[DFT-r2SCAN] titanium selenide (Ti5Se4) in I4/m, neutral carbon in an interstitial position, calculated in a cell of 27 atoms: electronic DOS in a window of about ±0.4 eV centered on the Fermi energy = 0.633 states/eV per atom
[r2SCAN+rVV10] ordered Zr0.2Ti0.8N in C2/m, substitutional tin impurity at the titanium site (site 2 of 2), 1 in every 12 substituted (remark: doubtful: it includes the strain energy of another functional's geometry): substitutional energy = 6.50 eV
[PET-OMat-S (machine-learned potential)] ordered Ga0.5Al0.5P(11-20) surface in P3m1, 3.9 Å thick layer: E_surf = 0.62 J m-2
[DFT-PBE] MgCdZn6O8 in Imm2: E_form = -1.50 eV per atom
[DFT-PBE] AuSbTe2 in R3m: volume per atom = 27.8 Å3/atom
[PBE+D3(BJ)] lead cadmium telluride (PbCdTe2) in R3m, free-standing 2D crystal, 1-layer (remark: doubtful): electron affinity (EA) = 4.38 eV
[LDA+SOC] NbS2 in R-3m, sheet, 1 layer: electronic DOS in a window of about ±0.2 eV centered on the Fermi energy = 0.602 states/eV per atom
[DFT-PBE] LuAuSn, (110) film, about 7 Å thick, with Zn for the outermost Au: mean nearest-neighbour (NN) spacing = 2.839 angstrom, out-of-plane distance between the outermost atoms = 4.932 angstrom, separation between a replacement atom and the closest atom in the rest of the thin film = 2.816 angstrom
[DFT-r2SCAN] Fe2CoPt intermetallic in Cmcm, (001)-oriented surface, 8.1 Å thick layer: magnetic moment per atom = 2.07 μB per atom
[DFT-PBEsol] ordered In0.5Ga0.5Sb(010) surface in Cm, 8.6 Å thick layer: mean nearest-neighbour (NN) spacing = 2.782 angstrom, film thickness measured between the outermost atomic centers = 6.399 angstrom, shortest interatomic contact = 2.679 angstrom
[DFT-PBEsol] FeSi-type BeAu, neutral gold vacancy, calculated in a cell of 32 atoms (remark: doubtful: the average over energy may be far from the value at the Fermi level itself, and can even change the other way): electronic DOS in a window of about ±0.4 eV centered on the Fermi energy = 0.261 states/eV per atom
[DFT-PBEsol] barium magnesium silicide (BaMgSi) in P4/nmm, (100)-oriented surface, 4.6 Å thick layer: calculated direct band gap = 0.490 eV
[DFT-PBE] Na4SbVAs4 in I222: average electron effective mass = 1.31 m_e
[DFT-HSE06] baddeleyite-type hafnium(IV) oxide: calculated band-gap energy = 5.61 eV; vs experimental value: band gap 5.8 eV (monoclinic)
[PBE+D3] indium gallium antimonide (In2GaSb3) in Cm, substitutional tin impurity at the gallium site, 1 in every 5 substituted (remark: doubtful): substitutional energy = 0.40 eV
[DFT-PBEsol] ordered Rb0.5Na0.5F(110) surface in P4/mmm, 13.2 Å thick layer: E_surf = 0.03 J m-2